Calculated properties

[SG4] hexagonal Nb5Si4 in #193, germanium at the silicon position (Ge_Si) (8-fold site), 1-in-16 replacement: density of states within about 0.4 eV of the Fermi energy = 0.540 states/eV per atom
[HSE] silver nickel oxide, (100)-oriented film, ~10 Å thick, indexed on the ordered crystal's axes (remark: doubtful): electron affinity = 4.9 eV